Crystal & Symmetry & Case & Method & Result \\
\hline
Mg$_2$MnAu$_9$ & P4/mmm & - & DFT (r2SCAN) & average DOS within approximately ±0.4 eV of the Fermi level 0.289 states/eV per atom; spin polarization around the Fermi energy -11.65 %; largest atomic spin magnetic moment 4.479 μ_B \\
La$_2$Ti$_{13}$Se$_{12}$ & C2/m & long dopant–dopant distance & SCAN & average DOS within approximately ±0.4 eV of the Fermi level 0.687 states/eV per atom \\
CaTi$_2$Ir$_3$ & P4/mmm & neutral Ca vacancy defect, 54-site supercell & hybrid DFT (HSE06) & average DOS within approximately ±0.4 eV of the Fermi level 0.358 states/eV per atom \\
ordered ScZr$_{1.5}$Ti$_{1.5}$P$_2$ & Pmm2 & - & DFT-PBEsol & average DOS within approximately ±0.4 eV of the Fermi level 0.657 states/eV per atom \\